| compound | space group | case | method | remark | result | experiment |
|---|---|---|---|---|---|---|
| In5AlN4P2 | P3m1 | -2% uniaxial strain along [11-20] | PET-OMat-S (machine-learned potential) | - | volume 18.0 Å³ per atom | - |
| cubic RuBiO3 | No. 221 | keeping the CrBiO3 lattice | LAK | - | density of states within about 0.4 eV of the Fermi level 0.731 states/eV per atom | - |
| tetragonal W8Re | No. 139 | - | HSE12s | - | calculated band gap 0.00 eV | - |
| orthorhombic copper(II) tantalate (CuTa2O6) | No. 65 | - | SevenNet-l3i5 (machine-learned potential) | - | volume 11.7 Å³ per atom | - |
| La4Al3In | C2/m | - | rev-vdW-DF2 | - | energy of formation -0.44 eV per atom | - |
| cubic arsenic monosulfide (AsS) | No. 225 | - | PBEsol+D3 | doubtful: it includes the strain energy of another functional's geometry | energy of formation 0.04 eV per atom | AsS (realgar, P21/c): formation enthalpy = -30.9 kJ/mol (298.15 K) |
| Co2Sn3 | P-4c2 | - | SevenNet-0 (machine-learned potential) | doubtful: it relaxed to a cell whose proportions differ from the given one's by over 8% | volume 18.2 Å³ per atom | - |
| monoclinic LuMgF5 | No. 15 | - | DFT-PBEsol | - | hole mass (harmonic mean over directions) 4.435 m_e | - |
| CrSn12 | Im-3 | - | DFT-HSE06 | - | net moment 0.31 μB per atom | - |
| orthorhombic HfRhP | No. 62 | +3% (001) biaxial strain, out-of-plane dimension fixed | DFT-PBEsol | - | energy relative to the unstrained cell 38.82 meV/atom; mean in-plane stress, positive in tension 13.09 GPa | - |
| hexagonal SrPdSb | No. 194 | - | PET-OMat-S (machine-learned potential) | - | lowest optical phonon at the zone centre (negative if imaginary) 47.19 cm⁻¹ | - |
| tetragonal W3MoCu2Al10 | No. 123 | - | PET-OMat-S (machine-learned potential) | - | lowest optical phonon at the zone centre (negative if imaginary) 84.53 cm⁻¹ | - |
| perovskite cadmium titanate | No. 62 | [001] axis strained uniaxially by -1.6% | DFT-r2SCAN | - | hole mass (harmonic mean over directions) 4.551 m_e; median energy of the optical transitions 5.568 eV; energy relative to the unstrained cell 2.358 meV/atom; uniaxial stress, positive in tension -4.062 GPa | - |
| La2TaNbO8 | C2 | -1.6% biaxial strain in the (100) plane | DFT-PBEsol | doubtful | mean electron mass 1.34 electron masses | - |
| trigonal Hf3Ta2WN6 | No. 156 | [11-20] axis strained uniaxially by -1.5% | DFT-PBEsol | - | volume 10.7 Å³ per atom | - |
| tetragonal Nb4TiC4 | No. 87 | - | DFT-PBEsol | - | energy of formation -0.73 eV per atom | - |